[MACE-MPA-0 (machine-learned potential)] Ba3SrHf2SeS7 [P1]: bulk modulus = 28 GPa
[PET-OMAD-S (machine-learned potential)] ordered Sc0.75Al0.25N [Cmmm, #65]: bulk modulus = 211 GPa
[DFT-PBEsol] TlHg2LiSeS3 [Cm, #8]: bulk modulus = 43 GPa
[DFT-PBEsol] Ru3ZrSi2 [P6/mmm, #191]: bulk modulus = 227 GPa
[SevenNet-l3i5 (machine-learned potential)] InZnScY [F-43m, #216]: bulk modulus = 63 GPa
[PET-OMat-S (machine-learned potential)] SnPb3Se2S2 [C2/m, #12]: bulk modulus = 48 GPa
[DFT-PBEsol] HfMo3C2N2 [P-3m1]: bulk modulus = 332 GPa
[DFT-PBEsol] AlMo3Nb3Ta [R3, #146]: bulk modulus = 212 GPa
[DFT-PBEsol] TlGaAg2O4 [P-3m1, #164]: bulk modulus = 124 GPa
[DFT-PBEsol] In2Co2Ge [P-3m1, #164]: bulk modulus = 132 GPa
[MACE-MPA-0 (machine-learned potential)] HfZr3Mo4N4 [I4mm]: bulk modulus = 274 GPa
[DFT-PBEsol] ordered Rb1.5K0.5S [P-4m2, #115]: bulk modulus = 18 GPa
[DFT-PBEsol] Pd2Ta3 [I4/mmm, #139]: bulk modulus = 219 GPa
[DFT-HSE06] CuLa2 [P-3m1, #164]: bulk modulus = 32 GPa
[DFT-HSE06] AgScSrTe3 [Cmcm, #63]: bulk modulus = 41 GPa
[DFT-PBEsol] AlCu2W [P4mm, #99]: bulk modulus = 187 GPa
[DFT-PBEsol] CaSiF6 [Fm-3m]: bulk modulus = 67 GPa
[DFT-PBEsol] In5GaN2P2As2 [P1]: bulk modulus = 78 GPa
[DFT-PBEsol] AlCu3Sr2 [Cm, #8]: bulk modulus = 47 GPa
[DFT-PBEsol] manganese disilicide [P6_222, #180]: bulk modulus = 207 GPa
[DFT-HSE06] Al3PtTi2 [Cmmm, #65]: bulk modulus = 147 GPa
[DFT-r2SCAN] IrRuSc2 [Fm-3m, #225]: bulk modulus = 168 GPa
[DFT-PBEsol] ordered Rb0.6Li0.4I [Immm, #71]: bulk modulus = 14 GPa
[DFT-PBEsol] AlCs2H5 [P4/mmm, #123]: bulk modulus = 20 GPa